Calculated properties

Compound  Symmetry  Case  Functional  Result
NiTa2F12  P-1, No. 2  2D sheet, N = 2 layers  PBEsol+DMFT  calculated band gap 5.68 eV
Ta2Nb2CN  P3m1, No. 156  -  HISS  density of states within about 0.2 eV of the Fermi level 0.320 states/eV per atom
Sn5Ge7  Cm, No. 8  -  SCAN+rVV10  density of states within about 0.4 eV of the Fermi level 0.087 states/eV per atom
ScGa  Cmcm  -  DFT-LDA  calculated band gap 0.00 eV
VMoMnFeAl  R3m, No. 160  -  SevenNet-0 (machine-learned potential)  lowest optical phonon at the zone centre (negative if imaginary) 122.0 cm⁻¹
nickel perrhenate (NiRe2O8)  P-3m1, No. 164  2D sheet, N = 2 layers  PBEsol+DMFT  largest lasting moment of a d shell in the paramagnet 1.815 μB; largest instantaneous moment of a d shell 1.878 μB
CoZnSb  F-43m, No. 216  -  DFT (PBEsol)  density of states within about 0.4 eV of the Fermi level 0.738 states/eV per atom
ZrCu2Ga  P6_3/mmc, No. 194  (10-10)-oriented surface, film thickness 3.6 Å  r2SCAN meta-GGA  mean distance to the nearest neighbour 2.547 Å; distance between the film's outermost nuclei 3.058 Å; shortest distance between two atoms 2.496 Å
pyrite-type palladium pernitride  Pa-3, No. 205  aluminum on the palladium site, substitution level 1/16  r2SCAN meta-GGA  lattice constant a 4.951 Å; mean distance from the doped site to its 6 nearest neighbours 2.082 Å; change in volume per atom -4.024 %
Li2CeN2  P-3m1, No. 164  sulfur on the nitrogen site, substitution level 1/12  DFT (PBEsol)  net spin moment of the cell 1 μB; largest spin moment on one atom 0.274 μB
Pb4AsI5  C2/m  -  BLYP  mean electron mass 0.23 m_e
MgAgCuIn  F-43m  Au substituting for In, 1 in 8  sX-LDA  density of states within about 0.4 eV of the Fermi level 0.193 states/eV per atom